DFT results

According to r2SCAN+rVV10, the reaction B-O + HCl → B-Cl + H-O of one molecule with one B-O bond in B- and P-doped silica glass with B:P:Si = 3:2:14 (simulated as Si<sub>28</sub>B<sub>6</sub>P<sub>4</sub>O<sub>75</sub>) (in the product state for a representative 1.36 Å B–O bond, attacked B coordinated by 3 O, leaving O by 1 B and 1 Si at 137° to the bond) (remark: the glass is a bond-switching model; the attacked bond doesn't fully break) has an interatomic distance from the attacked B center to the leaving-group O of 1.57 angstrom, a distance between the attacked B and the Cl of the molecule of 1.94 angstrom, a distance between the Cl of the molecule and the transferred H of 2.71 angstrom and a r(leaving O···transferred H) of 1.03 angstrom. At the r2SCAN+rVV10 level, the reaction B-O + HF → B-F + H-O of one molecule with one B-O bond in Si<sub>30</sub>B<sub>8</sub>O<sub>72</sub> glass (a borosilicate with cation ratio B:Si = 4:15) (at one 1.38 Å bond picked for a low product, with the attacked B bonded to 3 O, and the leaving O to 2 B at an angle of 130° to the bond, in the product) (remark: the glass is a bond-switching model) shows an interatomic distance from the attacked B center to the leaving-group O of 2.60 angstrom, a distance between the attacked B and the F of the molecule of 1.34 angstrom, a distance between the F of the molecule and the transferred H of 3.20 angstrom and a r(leaving O···transferred H) of 0.97 angstrom.